First-principles data

Ordered V-for-Ru substitution (1 per 16 Ru sites) in Ru (P6$_{3}$/mmc) (P$\bar{6}$m2 Ru$_{15}$V cell, zero net charge, [0001] tensile loading, transverse and shear stresses relaxed) was studied in r2SCAN meta-GGA, where its elastic strain energy per atom under a tensile strain of 10.5% equals 210.2 meV per atom, its elastic strain energy per atom under a tensile strain of 11.1% equals 229.5 meV per atom, its elastic strain energy per atom under a tensile strain of 12.5% equals 277.4 meV per atom and its elastic strain energy per atom under a tensile strain of 15% equals 356.9 meV per atom. N4 Si3 (P31c) (α-Si$_{3}$N$_{4}$ structure type, [2$\bar{1}$$\bar{1}$0] uniaxial tensile loading, transverse and shear stresses relaxed) was studied in r2SCAN meta-GGA, where its elastic strain energy per atom under a tensile strain of 15% equals 238.2 meV per atom, its elastic strain energy per atom under a tensile strain of 17.5% equals 313.9 meV per atom, its elastic strain energy per atom under a tensile strain of 18.4% equals 341.0 meV per atom, its elastic strain energy per atom under a tensile strain of 18.8% equals 353.4 meV per atom and its elastic strain energy per atom under a tensile strain of 19.1% equals 363.3 meV per atom.